Computed values

polar orthorhombic (Pca21) ZrO2 with Gd on 12.5% of the cation sites and compensating vacancies on 3.12% of the O sites, clamped to the polar phase's (111) plane at 0% biaxial strain, in its own lowest orientation, one quasi-random Zr28Gd4O62 cell by DFT (LDA) (remark: not checked against measurements) => short lattice constant of the pseudocubic cell 5.070 angstrom, intermediate pseudo-cubic cell parameter 5.123 angstrom, length of the longest pseudocubic cell edge 5.224 angstrom
decomposition of HCOOH* to COOH* + H* over Rh(111) in the presence of coadsorbed cyclopentadienyl (Cp) at 1.9 nm⁻², A = 1.57 nm² by RPBE//rev-vdW-DF2 (remark: not checked against measurements; an adsorbed state may be short-lived) => reaction energy at infinite separation of the adsorbed species -0.36 eV
HCHO(a) → CH₂(a) + O(a) on Ru(0001) precovered with 2.9 trimethylenemethane/nm², 1.02 nm² cell, tmm: trimethylenemethane by rev-vdW-DF2 => C–O distance in the transition state, breaking bond 1.84 angstrom, imaginary frequency of the transition state (magnitude, rigid slab) 583 cm^-1, net Bader charge on the adsorbate in the activated complex -0.93 e, ZPE correction to the forward barrier -0.05 eV
an extra Ir atom in amorphous SiBCN with 8% H, charge +1, Fermi level at mid-gap, mean over cells' lowest sites by PBEsol on r2SCAN geometries (remark: not checked against measurements; the glass is a bond-switching model; the guest binds to a flaw of the glass in some cells; an electronic state is unsure; the glass settled further in some cells) => E_sol vs. bulk Ir 0.13 eV, insertion energy relative to an isolated Ir atom -8.25 eV
interstitial F in amorphous In-Ga-Zn-O with an In:Ga:Zn atomic ratio of 2:1:1, mean over 3 sites with 1 In + 1 Ga around the defect's anion by DFT-HSE06 (remark: a learned potential made the glass; not checked against measurements; a lower hop is often missed; one hop doesn't show how mobile it is) => lowest F hopping barrier, q = -1 0.94 eV
elementary step MoOI₄* + * → MoOI₃* + I* on Mo₅Si₃(110) with Si termination by r2SCAN+rVV10//rev-vdW-DF2 (remark: the same calculation in rev-vdW-DF2 missed its lab check) => activation energy from the adsorbed reactant 0.06 eV, apparent activation barrier, referenced to the gas-phase reactant -4.85 eV
bare NiO(100), reaction NiCl2* + TMEDA(g) → NiCl2(TMEDA)* (TMEDA = tetramethylethylenediamine) at a top Ni atom (originally bonded to 5 O), 1.38 nm² cell by r2SCAN+rVV10 (remark: not checked against measurements) => reaction energy of the ligand uptake step -1.72 eV
heavily doped ZnTe (F-43m) with 1.56% substitution of Zn by Li ([Li] = 2.8×10²⁰ cm⁻³), non-SOC calculation, ordered array of charge-neutral dopants, undoped r2SCAN+rVV10 cell parameters by LAK on r2SCAN geometries (remark: the same calculation in HSE06 missed its lab check) => doping-induced increase in optical bandgap 0.189 eV, hole optical effective mass 0.532 m0, bare free-carrier plasmon energy 0.849 eV